{"formula": "α-cristobalite SiO₂(101) surface with 4.9 single silanol groups per nm²", "case": "surface O atom (bonded to Si, and to Hf of the adsorbate; 0.4 Å below the adsorbate-free surface's top heavy atom) beside the adsorbed product of the step Hf-O-H* + TiCl4 → Hf-O-TiCl3* + HCl (earlier: HfCl4 binds at O-H and loses Cl as HCl, then H2O replaces the grafted group's Cl with OH, releasing HCl (three times)), surface concentration Γ = 0.61 nm⁻²", "xc": "PBEsol ΔSCF on r2SCAN+rVV10 geometries", "remark": "its lab check passed, but had no case like this; the product may have lower forms", "O 1s core-level binding energy (CLBE, from the surface's pre-adsorption vacuum level, aligned to one measured peak) [eV]": 537.43, "oxygen 1s core-electron binding energy shift (ΔCEBE) from the same level in the substrate [eV]": -0.51}